DFT results

According to r²SCAN+rVV10, rhombohedral Hf-Ta-Ti-Ir compound HfTa₃Ti₆Ir₂ (R3m) (remark: doubtful: it includes the strain energy of another functional's geometry) has a formation energy referenced to the R3̄m phases of Ta₂Ti₃Ir and Hf₂Ti₃Ir of 1.274 meV atom⁻¹.